First-principles data

| Compound | Symmetry | System | Functional | Remark | Orbital contribution to the transverse MR ratio (3-axis avg., B·λ = 100 T·nm) [%] | Orbital contribution to the transverse MR ratio (3-axis avg., B·λ = 1000 T·nm) [%] | Longitudinal orbital MR ratio [ρ(B) − ρ(0)]/ρ(0) at Bℓ = 100 T nm, three-axis mean [%] | Longitudinal orbital MR ratio [ρ(B) − ρ(0)]/ρ(0) at Bℓ = 1000 T nm, three-axis mean [%] |
|---|---|---|---|---|---|---|---|---|
| Mo2Ni6P3 | Pmmn | r2SCAN structure, axes a < c < b | HSE06 + Boltzmann transport with a constant mean free path | not checked against measurements | 2.7 | 61 | 1.3 | 22 |
| Zr5Sb3P | P63/mcm | r2SCAN structure | r2SCAN with spin–orbit coupling + Boltzmann transport with a constant mean free path | not checked against measurements | 3.2 | 87 | 1.7 | 29 |
| YCoIn5 | P4/mmm | r2SCAN structure | PBEsol + Boltzmann transport with a constant mean free path | not checked against measurements | 1.6 | 41 | 0.48 | 9.3 |
| Au5K3Pb | Imma | r2SCAN structure, axes a < c < b | PBEsol + Boltzmann transport with a constant mean free path | not checked against measurements | 4.7 | 110 | 2.7 | 38 |
| permingeatite (Cu3SbSe4) | - | r2SCAN structure | r2SCAN + Boltzmann transport with a constant mean free path | not checked against measurements | 2.2 | 69 | 1.9 | 29 |
| P2Pd15 | R-3 | r2SCAN structure | LAK + Boltzmann transport with a constant mean free path | not checked against measurements | 4.2 | 88 | 2.4 | 37 |
| beta-GeN2Sr2 | - | r2SCAN structure, axes a < b < c | PBEsol + Boltzmann transport with a constant mean free path | not checked against measurements; its Fermi surface is small, so slight doping could change this greatly | 11 | 220 | 5.9 | 44 |
| NiAs-type palladium antimonide | - | r2SCAN structure | PBEsol + Boltzmann transport with a constant mean free path | not checked against measurements | 1.0 | 30 | 0.52 | 13 |
| Ca3Ga4Ni4 | I-43m | r2SCAN structure | LAK + Boltzmann transport with a constant mean free path | not checked against measurements | 2.8 | 83 | 1.4 | 21 |
| AsLaPd | P63/mmc | r2SCAN structure | HSE06 + Boltzmann transport with a constant mean free path | not checked against measurements; its Fermi surface is small, so slight doping could change this greatly | 2.5 | 160 | 0.055 | 0.95 |
| GeNbPt | Pnma | r2SCAN structure, axes b < a < c | LAK + Boltzmann transport with a constant mean free path | not checked against measurements | 2.6 | 74 | 1.8 | 38 |
| B4Os5Sc2 | Pbam | r2SCAN structure, axes c < a < b | LAK + Boltzmann transport with a constant mean free path | not checked against measurements | 1.1 | 53 | 0.32 | 11 |
| pyrite-type copper diselenide | - | r2SCAN structure | PBEsol + Boltzmann transport with a constant mean free path | not checked against measurements | 0.84 | 26 | 0.43 | 6.5 |
| Au2Si2Sr | I4/mmm | r2SCAN structure | r2SCAN + Boltzmann transport with a constant mean free path | not checked against measurements | 0.82 | 26 | 0.27 | 9.6 |
| Heusler Cu2ZrAl | Fm-3m | r2SCAN structure | HSE06 + Boltzmann transport with a constant mean free path | not checked against measurements | 0.19 | 11 | 0.26 | 14 |
| BaIn4Ir | Pmma | r2SCAN structure, axes b < c < a | r2SCAN + Boltzmann transport with a constant mean free path | not checked against measurements | 2.0 | 63 | 0.51 | 10 |
| YZnSn | P63/mmc | r2SCAN structure | LAK + Boltzmann transport with a constant mean free path | not checked against measurements | 1.4 | 44 | 0.25 | 4.2 |
| CaMgPd | Pnma | r2SCAN structure, axes b < a < c | HSE06 + Boltzmann transport with a constant mean free path | not checked against measurements | 3.6 | 64 | 1.9 | 27 |
| B3Mo3Ni | Cmcm | r2SCAN structure, axes a < b < c | r2SCAN with spin–orbit coupling + Boltzmann transport with a constant mean free path | not checked against measurements | 2.6 | 52 | 0.81 | 15 |
| Heusler Au2InZr | - | r2SCAN structure | PBEsol + Boltzmann transport with a constant mean free path | not checked against measurements | 0.37 | 8.6 | 0.35 | 7.6 |
| Mo6Se8Tl | R-3 | r2SCAN structure | r2SCAN with spin–orbit coupling + Boltzmann transport with a constant mean free path | not checked against measurements | 1.3 | 43 | 0.63 | 18 |
| Ni5Sb2 | C2/m | r2SCAN structure, axes b < c < a | PBEsol + Boltzmann transport with a constant mean free path | not checked against measurements | 3.8 | 73 | 2.2 | 32 |
| AuGeNa | Imm2 | r2SCAN structure, axes a < b < c | LAK + Boltzmann transport with a constant mean free path | not checked against measurements | 0.70 | 27 | 0.46 | 16 |
| PdSn4 | Ccce | r2SCAN structure, axes c < a < b | HSE06 + Boltzmann transport with a constant mean free path | not checked against measurements | 6.2 | 140 | 2.5 | 32 |
| BaIn9Ir2 | P6/mmm | r2SCAN structure | LAK + Boltzmann transport with a constant mean free path | not checked against measurements | 1.0 | 36 | 0.44 | 14 |
| CdSr | Pm-3m | r2SCAN structure | LAK + Boltzmann transport with a constant mean free path | not checked against measurements | 1.5 | 31 | 0.38 | 6.8 |
| B3C2Y2 | Cmmm | r2SCAN structure, axes a < c < b | r2SCAN with spin–orbit coupling + Boltzmann transport with a constant mean free path | not checked against measurements | 0.91 | 32 | 0.48 | 11 |
| Li2Sr3 | P42/mnm | r2SCAN structure | LAK + Boltzmann transport with a constant mean free path | not checked against measurements; the structure isn't fully relaxed | 8.8 | 140 | 5.3 | 49 |
| CuHf2Si4 | Cmcm | r2SCAN structure, axes c < a < b | PBEsol + Boltzmann transport with a constant mean free path | not checked against measurements | 3.5 | 92 | 1.5 | 22 |
| LaPbPd | P-62m | r2SCAN structure | r2SCAN + Boltzmann transport with a constant mean free path | not checked against measurements | 0.99 | 49 | 0.14 | 2.7 |
| BaNiO3-type barium zirconium selenide | - | r2SCAN structure | PBEsol + Boltzmann transport with a constant mean free path | not checked against measurements; without dispersion, so weakly bound layers or chains may lie too far apart; its Fermi surface is small, so slight doping could change this greatly; it has a gap, or nearly one, in some functional, so may be no metal | 6.9 | 150 | 2.5 | 21 |
| Sc2Ni | Fd-3m | r2SCAN structure | LAK + Boltzmann transport with a constant mean free path | not checked against measurements | 1.9 | 46 | 0.98 | 18 |